DFT results

TPSS run on Rb2AuF [R-3m] finished: mh* (harmonic average over directions) = 1.976 m₀
LAK run on BGa₂P₃ [I-4m2, #119] finished: mh* (harmonic average over directions) = 0.266 m₀
PBEsol run on GeK₂SeTe [P2₁/m, #11] finished: mh* (harmonic average over directions) = 0.391 m₀, polycrystalline shear modulus in the Voigt-Reuss-Hill approximation = 7.09 GPa, VRH Young's modulus = 18.53 GPa, maximum zone-centre vibrational frequency of the computational cell = 253.9 cm^-1, Poisson's ratio (Voigt–Reuss–Hill average) = 0.306, polycrystalline longitudinal sound velocity = 2.742 km s⁻¹
r2SCAN+rVV10 run on Ag₂Cl₆Hf [P-31m, #162] (remark: doubtful) finished: mh* (harmonic average over directions) = 1.881 m₀
r2SCAN run on Li₆LuP₄Y [C2/m, #12] finished: mh* (harmonic average over directions) = 0.329 m₀
r2SCAN+D3(BJ) run on CaCl₄K₂ [C2/m, #12] finished: mh* (harmonic average over directions) = 1.616 m₀
r2SCAN run on MgZnHfO4 [Imma] (remark: doubtful: two programs disagree under PBEsol) finished: mh* (harmonic average over directions) = 1.358 m₀
MGGAC run on InAl2Se3 [C2/m] finished: mh* (harmonic average over directions) = 1.175 m₀